Simulation summary

[RPBE//r2SCAN+rVV10] bare rutile GeO2(110), reaction Ge* + SiCl4(g) → [1 Si in Ge's place]* + GeCl4(g) at a top Ge atom (originally bonded to 5 O), 1.43 nm² cell (remark: not checked against measurements; sensitive to the slab's thickness): conversion-step reaction energy (negative = exothermic) = -1.31 eV